Formula, Space group, System, Method, Remark, Result
TiSnCl6, R3, -, DFT-HSE06, -, theoretical least direct gap 2.07 eV
Na2CuAs, Cmcm, -, DFT-r2SCAN, -, magnetic moment 0.00 μB per atom
CsBe2SbF8, "P-3, no. 147", (10-10) surface, r2SCAN+rVV10, -, surface energy 0.16 J/m²
Cs5SnP3, C2/m, -, DFT-r2SCAN, -, volume 42.5 Å³ per atom
ZnGaSbTe, "Pmc21, no. 26", -, DFT-HSE06, -, theoretical band gap 0.73 eV
YN, F-43m, -, "r2SCAN with the gap of HSE06, with independent particles", -, film's extinction coefficient k at 532 nm 0.00; film's refractive index n at 532 nm 2.56
Pt4Ge3SiTe4, R3, (21-31) surface, r2SCAN+rVV10, may be polar, surface energy 1.21 J/m²
SrV10O15, "Cmce, no. 64", -, "r2SCAN+U with independent particles and r2SCAN+U's gap, where absorption reaches 1 per μm", "by direct transitions alone, 0.05 eV above the indirect gap", photon energy at which absorption reaches 1 per μm 0.89 eV